DFT results

Measurements on unstrained PbTe (phase not stated) find a band gap of 0.3 eV (300 K, direct, at L point).
Task: estimate the HSE06 result for PbTe (space group P63/mmc) (+0.8% uniaxial strain along [11-20]).
Answer: calculated bandgap 0.37 eV

Task: estimate the DD-r2SCANH+SOC result for Br2 I4 Na2 Th1 (space group #12).
Answer: calculated bandgap 5.50 eV

Task: estimate the HSE06 result for alpha-trigermanium tetranitride.
Answer: calculated bandgap 3.81 eV

Q: What does HSE06 give for BeCd2Zn5S8 (space group R3m)?
A: The calculated bandgap is 2.71 eV.

Q: What does LDA give for Ag2 Be1 S4 Ti1 (space group #121) (-3% uniaxial deformation along [100])?
A: The calculated bandgap is 0.82 eV.

Task: estimate the HSE06 result for La3InS6 (space group R3).
Answer: calculated bandgap 2.88 eV

Task: estimate the PBE0 result for Sr3Mg2CoO6 (space group C2).
Answer: calculated bandgap 3.77 eV

As measured, unstrained CdTe (cubic, F-43m) has a band gap of 1.45 eV.
Task: estimate the PBEsol result for cadmium(II) telluride (CdTe) (-0.5% uniaxial deformation along [111]).
Answer: calculated bandgap 0.61 eV

Task: estimate the r2SCAN result for Mg2Zn3Se4Te (space group R3m) (-2.4% uniaxial strain along [1-100]).
Answer: calculated bandgap 0.98 eV

Task: estimate the HSEsol result for S2 Se4 Sn2 Zr1 (space group #156).
Answer: calculated bandgap 1.15 eV

Experimentally, Mg0.5Zn0.5O (alloy) has a band gap of 4.5 eV (film, metastable solid solution).
Task: estimate the LDA result for Mg1 O2 Zn1 (space group #141) (P = 5 GPa).
Answer: calculated bandgap 2.38 eV

Q: What does r2SCAN+SOC give for Hg3BeSeTe3 (space group Pmm2) (remark: doubtful: the gap is so narrow that the bands may be crossed or inverted)?
A: The calculated bandgap is 0.02 eV.

Task: estimate the DD-r2SCANH result for Mg3 Se4 Zn1 (space group #38) ((010) biaxial strain, ε_∥ = +2%, ε_⊥ = 0).
Answer: calculated bandgap 3.80 eV

Q: What does HSEsol give for TiMoN2 (space group I41/amd)?
A: The calculated bandgap is 0.00 eV.

Q: What does HISS give for Pd1 Rh1 (space group #166)?
A: The calculated bandgap is 0.00 eV.

Q: What does LC-ωPBE give for Ge1 Pb3 Se4 (space group #166)?
A: The calculated bandgap is 4.87 eV.